crystal  symmetry  case  functional  remark  result
amorphous InGaO_x (In/Ga = 1/5)  -  O atom (bonded to 1 In and 2 Ga; 3.27 Å from the defect) at an O vacancy holding one H (charge -1; as H on metal; the missing O was bonded to 1 In and 2 Ga; nearest metals In at 1.8 Å, Ga at 2.0 Å, Ga at 2.2 Å, Ga at 3.3 Å and Ga at 3.5 Å)  r²SCAN  not checked against measurements; a learned potential made the glass; metals trap two of the electrons, and in HSE06 such forms are almost never as stable as charge +1; without the cell's charged background, about 0.2 eV higher per unit of positive charge; with the core hole its sign may differ  initial-state O 1s core-level shift (CLS) from the mean O binding energy in the defect-free film -0.20 eV; ΔE_B(O 1s, initial state) with respect to the same site in the defect-free cell 0.14 eV
HO2⁻ oxidation of the Si–H bond in SiH(NH2)2-H in water (cluster model of H-rich nitride or polysilazane)  -  alternative path (not the lowest found) via multi-step oxidation, 3 extra explicit waters, 1 M etchant  PBE0-D3(BJ)/SMD//B3LYP-D4  this method missed its lab check  overall free-energy barrier ΔG‡ (25 °C, largest climb from the reactants or any earlier minimum) 52.4 kJ mol⁻¹
interstitial C near the interface of SiO2 with the polar 4H-SiC faces, (0001) and (000-1)  -  SiO2/4H-SiC interface 2 (C face, (000-1)), 6.1 Å into the 4H-SiC, bonded to 1 C and 2 Si for q = +2, to 4 Si for q = -2  HSE  one site in one model; a lower state of another sort isn't counted; the defect moves or rebonds away from this site; its depth differs with its charge; this method missed its lab check  spacing of the (q/q−1) and (q+1/q) charge transition levels, U_eff = ε(q/q−1) − ε(q+1/q), at q = -1 0.10 eV
amorphous Si2N2O  -  reaction Si-N + CH3OH → Si-OCH3 + H-N of one molecule with one Si-N bond, at one 1.73 Å bond picked for a low transition state, with the attacked Si bonded to 1 O and 3 N, and the leaving N to 3 Si at angles of 93° and 156° to the bond  r2SCAN on r2SCAN+rVV10 geometries  barely checked against measurements; a learned potential made the glass; other bonds change too; probably about 0.2 eV too low, to judge by coupled cluster on molecules; includes the molecule's move from another atom, where it may react more easily; the attacked bond doesn't fully break; a higher saddle may lie on the way  E_act with respect to the molecule's most favorable state next to the bond 1.01 eV
fluorinated α-Al2O3(1-102) with 8.2 terminal and 8.2 bridging F per nm²  -  Cl atom (bonded to Al of the surface) of reacted HfCl4 (split into Cl3Hf (on F) and Cl (on Al)), adsorbed at an areal density of 0.82/nm²  HSE06 ΔSCF on r2SCAN+rVV10 geometries  not checked against measurements; the surface is metastable, as it has a lower form; other products may be lower  Cl 2p3/2 binding energy shift relative to Cl bonded to Hf in gas-phase HfCl4 1.73 eV
hydroxylated hexagonal La2O3(0001) (10.0 OH/nm²)  -  surface O atom (bonded to 2 La, and to Zr of the adsorbate; 0.3 Å below the adsorbate-free surface's top heavy atom) beside the adsorbed product of the step O-H* + Zr(NMe2)4 → O-Zr(NMe2)3* + HNMe2, adsorbed at an areal density of 0.83/nm²  r2SCAN ΔSCF on r2SCAN+rVV10 geometries  its lab check passed, but had no case like this; one of several forms of this termination; the surface is metastable, as it has a lower form; the substrate's O line converged slowly; the product may have lower forms  initial-state contribution to the O 1s core-level shift relative to the substrate peak 0.06 eV
zirconium disilicide  Cmcm  Cl on Si's site near Si on Zr's site  LAK + defect scattering theory  not checked against measurements; less reliable, as a host atom has left its site; another form has nearly the same energy  direction-averaged residual resistivity per atomic percent in the dilute limit 113 μΩ cm per at.%
Si(100)-(2×1):H (one H per dimer atom)  -  reaction Si-H* + In(acac)3 → Si-In(acac)2* + Hacac (ligand exchange on a hydrogen-ended surface), cell area 1.18 nm²  r2SCAN+rVV10  -  ZPE contribution to the adsorption energy of the intact reactant 0.00 eV; ZPE correction to the reaction energy from separated reactants to separated products 0.08 eV
amorphous GaZnO_x (Ga/Zn = 1/1)  -  O atom (bonded to 2 Ga and 1 Zn; to 2 Ga and 2 Zn without the defect; 2.78 Å from the defect) at an O vacancy (charge 0; the missing O was bonded to 1 Ga and 2 Zn; nearest metals Zn at 1.4 Å, Ga at 1.7 Å, Zn at 1.9 Å, Ga at 3.1 Å and Ga at 3.4 Å)  HSE06 on r2SCAN geometries  such values missed their lab check; a learned potential made the glass  ¹⁷O C_Q 4.19 MHz
HfZrO4  Pc  Mg on Hf's site next to Si on Hf's site, polar orthorhombic phase, Hf and Zr in alternate (001) planes, charge -1, spin 1/2, about C1 symmetry, nucleus: Si with 4 O at 1.60 to 1.69 Å and 1 Zr at 2.94 Å, part of the defect, 3.24 Å from the atom with the most spin  HSE  this charge is never the stable one; the isotropic part lacks core polarization  weakest principal silicon-29 hyperfine coupling 1.15 MHz; intermediate-magnitude principal value of the ²⁹Si hyperfine tensor 2.17 MHz; ²⁹Si HF tensor principal value A_ii (largest in magnitude) 2.47 MHz
the reaction AlCl3* + CuI* → AlCl3I* + Cu* on Al/Cu-terminated η2-CuAl(001) (axes b < c < a)  -  -  r2SCAN+rVV10//rev-vdW-DF2  the same calculation in rev-vdW-DF2 missed its lab check; the barrier may be too low, as DFT didn't follow the whole path  E_a relative to separately adsorbed reactants 1.75 eV
amorphous Ga2O3  -  Ga atom (bonded to 4 O; to 5 O without the defect; 2.13 Å from the defect) at an O vacancy (charge 0; the missing O was bonded to 3 Ga; nearest metals Ga at 1.7 Å, Ga at 1.7 Å, Ga at 2.1 Å, Ga at 3.1 Å and Ga at 3.2 Å)  r²SCAN  such values missed their lab check; a learned potential made the glass  C_Q(⁷¹Ga) -19.3 MHz; quadrupole asymmetry parameter η 0.87
an O vacancy holding one H in amorphous In2O3 (in cells of 150 atoms)  -  7 sampled sites that can trap electrons, Fermi level at the conduction band minimum  HISS  a learned potential made the glass; not checked against measurements  share of sites most stable in charge state +1 100 %
TaC/Al0.75Y0.25N/TaC stack in short circuit ((0001)-oriented wurtzite film, C-terminated (111) electrodes)  -  ferroelectric: 8 cation layers, single domain, ordering: zigzag minority-cation chains, electrodes: rock-salt TaC strained to the ferroelectric, interfaces: abrupt  r2SCAN+rVV10  not checked against measurements  second in-plane principal strain ε_2 of the electrode lattice-matched to the film (tension positive) 2.1 %; higher principal epitaxial strain of the electrode on the film (tensile positive) 6.2 %
wurtzite aluminum nitride  P6_3mc  complex of Be substituting for Al and a missing Al atom (BeAl–VAl), lowest-energy structure taken separately for each charge  DD-r2SCAN  the spin is unsure; its two charges lie on unlike sites or axes; not checked against measurements  ε(0/-1) − E_v 2.10 eV; pressure coefficient of ε(0/-1) − E_V -11 meV/GPa; pressure coefficient of the depth of the (0/-1) charge transition level below the conduction band edge 55 meV/GPa
hafnon (hafnium orthosilicate)  -  complex of La substituting for Hf and N substituting for O (LaHf–NO), charge 0, Cs symmetry, atom: the defect's N, with 1 Si, 1 Hf and 1 La as neighbours  r²SCAN  -  highest local vibrational mode (LVM) frequency with only this atom allowed to move 753 cm^-1; Einstein-oscillator wavenumber ν̃_E for one atom vibrating along its second-stiffest axis in an otherwise rigid lattice 399 cm^-1; Einstein-oscillator wavenumber ν̃_E for one atom vibrating along its axis of smallest force constant in an otherwise rigid lattice 261 cm^-1